Computed values

tetragonal PbTiO₃, substitutional aluminum on the titanium site / r²SCAN / Bader charge of the Al atom (defect charge -1): 2.58 e
α-AlF3(01-12) with one added AlF3 unit, added Al atom (originally bonded to 5 F) carrying 2 hfac (the surface has 2 F fewer), 1.92 nm² cell / r2SCAN+rVV10 (remark: crowded by its periodic images) / Bader charge of the Al atom: 2.63 e / total Bader charge of the ligands: -1.71 e / outward displacement of the Al atom: 0.58 Å / length of the Al atom's shortest bond to the surface: 1.75 Å / number of the Al atom's remaining bonds to the surface: 2
fluorinated α-Al₂O₃(0001) with 15.3×10¹⁴ F/cm², top Al atom (originally bonded to 3 O and 3 F) carrying 1 OH (the surface has 1 F fewer), 1.37 nm² cell / r2SCAN+rVV10 / Bader charge of the Al atom: 2.62 e / total Bader charge of the ligands: -0.84 e / outward displacement of the Al atom: 0.02 Å / length of the Al atom's shortest bond to the surface: 1.76 Å / number of the Al atom's remaining bonds to the surface: 5
substitutional aluminum on the titanium site in an orthorhombic Hf₀.₅Zr₀.₅O₂ capacitor with TiN(111) top and bottom electrodes, in the electrode's outer plane at interface 1, at a site bonded to 3 N + 1 O + 1 Zr, 6.3×10¹³ per cm² / HSE (remark: one site in one model; includes another atom's leaving its site; run without spin; unstable Bader basins) / Bader charge of the Al atom: 0.35 e